Simulation summary

Task: estimate the PBEsol result for the (11-20) surface of In2Ga2BAs5 (R3m) (6.0 Å film).
Answer: electron affinity χ 4.50 eV

Task: estimate the MS-PBEl result for the Si_Sn defect in tetragonal VPd9Sn2 (P4/mmm) (1-in-4 replacement) (remark: doubtful: it includes the strain energy of another functional's geometry).
Answer: substitution energy 0.63 eV

Task: estimate the r2SCAN+SOC result for the orthorhombic MgZr3Pt2PdIn2(010) surface (Amm2) (t_film = 19.6 Å).
Answer: DOS near E_F (about ±0.2 eV) 0.614 states/eV per atom

Q: What does LDA give for the tetragonal ZrMoN(100) surface (P4/nmm) (t_film = 8.0 Å)?
A: The DOS near E_F (about ±0.2 eV) is 0.725 states/eV per atom.

Q: What does HSE12s give for an isolated sheet of monoclinic HfMoSn2Se8 (C2/m) (2-layer-thick film) (remark: not the ground state)?
A: The magnetic moment is 0.16 Bohr magnetons per atom.

Task: estimate the PET-OMAD-S (machine-learned potential) result for a neutral N vacancy (next to 4 Hf and 2 Nb) in Hf2Nb2CN3 (P4/mmm) (32-atom cell, from the pure elements).
Answer: formation energy E_f 2.91 eV

Task: estimate the HSE06 result for the tetragonal SrCa2Au3(101) surface (P4/mmm) (t_film = 10.3 Å).
Answer: calculated E_gap 0.00 eV

Task: estimate the r2SCAN result for the Ge_Ga defect in chalcopyrite AgGaTe2 (1-in-8 replacement).
Answer: substitution energy 1.54 eV

Task: estimate the r2SCAN result for the tetragonal Ga3NP2(100) surface (I-4m2) (t_film = 7.3 Å).
Answer: γ_surf 0.85 J/m2

Task: estimate the vdW-DF2 result for monoclinic ordered PbSnSe0.5Te1.25S0.25 (C2/m) (remark: doubtful: it includes the strain energy of another functional's geometry).
Answer: energy relative to the composition-weighted average of Pb2Sn2SeTe3 and Pb2Sn2SeS3 in their Cmmm forms 8.340 meV atom⁻¹

Task: estimate the r2SCAN result for a (010)-cut slab of InAuZrTe3 (around 8 Å in thickness, indices relative to the ordered structure's axes, outermost In exchanged for Hg).
Answer: vacuum work function 5.39 eV

Task: estimate the HSE06 result for Sc2Rh4Ag2B (I4/mmm).
Answer: B_0 166 GPa